First-principles data

Crystal & Theory & Remark & Young's modulus (Hill average) [GPa] & Elastic constant C11 [GPa] & Elastic constant C12 [GPa] & Poisson's ratio (Hill average) & Longitudinal speed of sound in a polycrystal [km/s] & experiment \\
\hline
cubic barium stannate & PBE+D3(BJ) & doubtful: the smearing may have much effect on the result & 220.1 & 236.7 & 62.17 & 0.195 & 5.958 & Young's modulus = 244 GPa (cubic, ceramic, 298 K, about 95% dense), Poisson's ratio = 0.22 (ceramic, 298 K, 95% dense, derived from measured E and G), longitudinal speed of sound = 6150 m/s (cubic perovskite) \\